First-principles data

We ran r2SCAN+rVV10 on SiBOxNy glass (Si:B = 67:33, O:N = 67:33) (remark: a learned potential made the glass) and found that its mass density is 2.324 g/cm^3, its modulus of elasticity in tension is 94.5 GPa, its average cation coordination is 3.64, its mean bond length is 1.599 angstrom and its E_form is -2.12 eV atom⁻¹.